Computed values

At the r2SCAN level, ReBeB<sub>4</sub> [No. 187] shows a volumetric mass density of 8.25 g cm⁻³, an E<sub>coh</sub> per atom of 6.17 eV per atom and a density of states at the Fermi level of 0.189 per eV per atom.

According to PBEsol, from the Fermi surface, B2 Pr1 Rh3 [P6/mmm] has a mean plasma energy ħω_p of 4.89 eV.